Calculations on IrCu5 in R32 (-2.25% biaxial strain in the (10-10) plane) with r2SCAN yield a c of 12.38 Å, a theoretical density of 11.89 g/cm³, an average nearest-neighbor distance of 2.527 Å, a shortest center-to-vertex distance in the Ir coordination polyhedron of 2.541 Å, a distance from Ir to its farthest first-shell neighbor of 2.622 Å and a perpendicular strain ε⊥ along the (101̄0) normal of 2.886 %.
Calculations on tetragonal AgGa₂LaMg in #119 with PET-MAD-S 1.6 (machine-learned potential) yield a mean atomic volume of 21.5 Å³/atom.
Calculations on trigonal MgN₂Zr in #156 with PBEsol yield a mean atomic volume of 12.6 Å³/atom.
Calculations on Ta3CdN in Cmcm with r2SCAN yield a formation energy from the elements of -0.41 eV atom⁻¹.
Calculations on tetragonal AuMg₃Rh₄ in #141 (at 10 GPa) with r2SCAN yield a volumetric strain of -5.667 %.
With r2SCAN, we obtain for tetragonal As₂MnSr in #139 (at 1.5 GPa) a theoretical bandgap of 0.00 eV.
Calculations on orthorhombic IrLiSn₂ in #63 with r2SCAN yield a N(E) within ~0.2 eV of EF of 0.347 states/eV per atom.
With PBEsol, we obtain for trigonal ordered Sn₀.₁₂₅Ge₀.₈₁₂₅Si₀.₀₆₂₅ in #156 (+3.6% shear strain between [0001] and [11-20]) an E_strain of 3.467 meV atom⁻¹ and a shear stress component of 1.255 GPa.